Hole transport in CsCu₂Cl₃ (No. 63) was studied in HSE06 + SOC (remark: The holes are so heavy that they may hop rather than move in bands, which the calculation assumes), where its max. power factor/τ (T = 300 K) equals 4.5 ×10¹⁰ W/(m K² s), its max. power factor/τ (T = 600 K) equals 6.9 ×10¹⁰ W/(m K² s) and its max. power factor/τ (T = 900 K) equals 7.6 ×10¹⁰ W/(m K² s).
Within r²SCAN, Sr₃Mn₂O₆ (No. 139) is found to have an antiferromagnetic ordering temperature of 122 K, a highest magnon speed of 12 km/s and a lowest spin-wave speed c_min of 0.57 km/s.
LaCe₂O₄I (No. 123) was studied in HSE, where its maximum magnitude of the atomic-sphere moment μ(Ce) equals 0.92 Bohr magnetons.
HgMnF6 (R-3) was studied in r2SCAN+U, where its EFG V_zz (Hg) equals -1.32 ×10²¹ V/m², its η_Q(Hg) equals 0.00, its Hg quadrupolar coupling magnitude equals 12.4 MHz, its Hg NQR frequency ν_NQR (highest line) equals 6.18 MHz and its EFG V_zz (Mn) equals -0.188 ×10²¹ V/m².
Zr₃Co₂Zn₉ (No. 71) was studied in r²SCAN, where its paramagnetic Curie–Weiss temperature equals 165 K.
Within HSE06 + SOC, electrons in CuP10 (P-1) is found to have a max. power factor/τ (T = 900 K) of 27 ×10¹⁰ W/(m K² s).
Within r2SCAN with HSE06 band edges, antisite Sb on the As sublattice in SbO(AsO₄) (No. 19) (in the growth limit that most favours this defect) is found to have a formation energy at the VBM for charge state +1 of -0.05 eV and a formation energy at the VBM for charge state 0 of 0.95 eV.
Within r2SCAN with HSE06 band edges, Eu at the Sc position in ScAlO₃ perovskite (No. 62) (in the growth limit that most favours this defect) is found to have a formation energy at the VBM for charge state +1 of 0.07 eV and a formation energy at the VBM for charge state 0 of 0.89 eV.
Nb₂NiIr (No. 123) was studied in r²SCAN, where its η_Q(Nb) equals 0.18.
Electrons in 14H-SiC (P3m1) was studied in r2SCAN + SOC, where its S at carrier concentration 1e+18 cm⁻³ and T = 900 K equals -627 uV/K, its S at carrier concentration 1e+19 cm⁻³ and T = 900 K equals -429 uV/K, its S at carrier concentration 1e+20 cm⁻³ and T = 900 K equals -238 uV/K and its S at carrier concentration 1e+21 cm⁻³ and T = 900 K equals -89 uV/K.
Within r2SCAN+U, K2NaNiF6 (I4/mmm) is found to have an electron effective mass in the ab plane of 3.1 m_e.
Within G₀W₀@PBE, Cu₂CdSiS₄ (No. 31) (structure relaxed at the r²SCAN level) is found to have a calculated E_gap of 2.30 eV. Experimentally, it has a band gap of 2.45 eV (wurtz-stannite, 300 K, indirect).
Within r2SCAN + SOC, Mn₂Pt₉Cu (No. 123) is found to have an orbital moment of Mn for c-axis magnetisation of 0.024 Bohr magnetons and a Mn orbital moment for magnetization along the a axis of 0.025 Bohr magnetons.
ScNiSi₃ (No. 65) was studied in r2SCAN + SOC (remark: The undoped crystal's own electrons and holes change the coefficient by 10 μV/K or more up to 10²¹ per cm³ at 300 K, up to 10²¹ at 600 K and up to 10²¹ at 900 K, and the second set's often at heavier doping and lower temperature too. Those values hang on the overlap, and on giving electrons and holes the same relaxation time), where its intrinsic Seebeck coefficient at room temperature with DOS scattering equals 0 uV/K, its intrinsic Seebeck coefficient at 600 K with DOS scattering equals 0 uV/K and its intrinsic Seebeck coefficient at 900 K with DOS scattering equals 0 uV/K.
PdAu₆Zn₈ (No. 148) was studied in r²SCAN, where its EFG V_zz (Au) equals 10.7 ×10²¹ V/m² and its η_Q(Au) equals 0.86.
TiVZn (No. 11) was studied in r2SCAN + SOC, where its magneto-crystalline anisotropy energy density K_MCA equals 0.012 MJ/m³ and its magnetocrystalline anisotropy (MCA) equals 0.0034 meV per magnetic atom.